[r²SCAN+rVV10] Zn2InGaTe4 in Ama2: volume = 30 Å^3/atom
[r2SCAN] rhombohedral tricesium hexafluoroaluminate (Cs₃AlF₆) in R3̄: enthalpy of formation = -3.4 eV/atom
[r2SCAN] cubic AuYbSb in F4̄3m: ρ = 10.70 g/cm³, E_coh = 3.59 eV/atom, DOS(E_F) = 0.16 per eV per atom
[PBE] B3C2N3 in R3m: computed energy gap = 4.1 eV
[HSE06] cubic AlAgTl₂F₆ in Fm3̄m: computed smallest valence-to-conduction band separation at the same k-point = 5.02 eV, ρ = 6.87 g/cm³, decomposition energy (negative if stable) = -21 meV per atom
[r²SCAN+rVV10] triclinic SbIF₈ in P1̄: volume = 15 Å^3/atom
[r2SCAN] tetragonal Mn₂TlTe₂ in I4/mmm: ρ = 6.80 g/cm³, decomposition energy (negative if stable) = 94 meV per atom, E_coh = 3.01 eV/atom, DOS(E_F) = 0.61 per eV per atom
[HSEsol] rhombohedral TaBiBa₂O₆: volume = 15 Å^3/atom
[r2SCAN] tetragonal Ba₃IBr₂F₃ in P4/nmm: magnetization M = 0.0 μB per atom
[HSE06] InAlS3 in R3m: computed energy gap = 2.5 eV
[HSEsol] tetragonal Al₂MgTe₄ in I4̄2m: computed smallest valence-to-conduction band separation at the same k-point = 2.28 eV, ρ = 4.45 g/cm³, decomposition energy (negative if stable) = 17 meV per atom
[r2SCAN] tetragonal Co₂Mn in P4/mmm: computed energy gap = 0.0 eV